According to r²SCAN+rVV10 with HSE06 band edges, a Te_{Sb} center in BiSb3Te6 [Cm] (lattice site 2a (0.5 0 0.5), growth environment most favourable for its incorporation) has a formation energy for EF in the middle of the band gap of 0.66 eV.
According to DFT-HSE06, a V_{S} center in alpha-Tb2S3 (4c site (0.27, 0.25, 0.2)) (remark: further charges may be stable; 4f levels left out) has an E(+2/+1) - E_VBM of 1.24 eV, an E_CBM - E(+2/+1) of 0.08 eV, an E(+1/0) - E_VBM of 1.30 eV and an E_CBM - E(+1/0) of 0.02 eV.
According to DFT-r2SCAN, Cr2TiS4(20-1) [C2/m] (top layer S, then Cr) has a surface relaxation Δz of the outer S atoms (relative to the slab center, outward positive) of -0.02 Å.
At the r²SCAN+rVV10 level, PbCl2-type BaBrCl(101) (top layer Br, then Ba) shows a surface energy of 0.40 J/m².
At the DFT-r2SCAN level, Nb2C(100) [Pnma] (top layer Nb, then C) shows an electron work function of 3.35 eV.
At the DFT-r2SCAN level, Sc2TiO5(110) [Cmc21] (top layer 2 O, then O, from the bulk band edges) shows an E_vac − E_VBM of 6.70 eV.
According to DD-RSH-CAM, Al on Be's site in Cu2BeSiSe4 [I-42m] (remark: further charges may be stable) has an E(+1/−1) - E_VBM of 2.01 eV and an E_CBM - E(+1/−1) of 0.09 eV.
At the r²SCAN with HSE06 band edges level, Mn on Ga's site in Ga5P3Se3 [Pmm2] (site 2g at 0 0.34 0.01) shows an unpaired-spin count for q = 0 of 4 and an unpaired-spin count for q = -1 of 5.
According to DFT-r2SCAN, a V_{B}[0] center in Co5B16 [Pmma] (lattice site 2e, (x, y, z) = (0.25, 0, 0.21), at the B-rich chemical potential) has an energy of formation of 0.86 eV.
According to DFT-r2SCAN, MnPdSi(20-21) [P-62m] (top layer half a layer of Pd, then MnSi, pattern: 2 of 2 that end so) has an electron work function of 4.57 eV.
At the HSE06 on a learned potential's paths level, Ca hopping between interstitial positions in Ca3SiO [Imma] (ion charge: 2, path: the easiest) shows a migration energy barrier of 0.25 eV.
According to DFT-HSE06, Mo on Zr's site in ZrO2 [P42/nmc] has an E(−1/−2) - E_VBM of 5.35 eV and an E_CBM - E(−1/−2) of 0.36 eV.
According to r²SCAN with HSE06 band edges, F on O's site in M'-LuTaO4 [P2/c] (site 4g at 0.25 0.08 0.59) has an unpaired-spin count for q = +1 of 0.00, an unpaired-spin count for q = 0 of 1 and an unpaired-spin count for q = -1 of 0.00.
According to DFT-r2SCAN, the (111) surface of Fe2AlO4 spinel [Fd-3m] (ending in half a plane of Fe over 4 O) has a local moment on the iron atoms nearest the surface of 3.25 Bohr magnetons.
At the DFT-r2SCAN level, the (01-12) surface of Co3InSnS2 [R-3m] (ending in CoInSn over S and, on the other side, ending in S over 2 Co) shows a γ_avg of 1.15 J/m² and an isotropic part of the mean tensile surface stress of 0.7 N/m.
According to r²SCAN+rVV10 with HSE06 band edges, a W_{S} center in 3R-WS2 (3a site at (0, 0, 0.42)) (remark: further charges may be stable) has a PL band width W(300 K) for electron capture by the +1 state of 0.19 eV.